According to LDA, a neutral Sb-on-Te antisite (site 3 of 6) in Bi3SbTe6 (space group P1) (30-atom cell, from the pure elements) (remark: doubtful: it includes the strain energy of another functional's geometry) has a defect formation energy of 0.81 eV.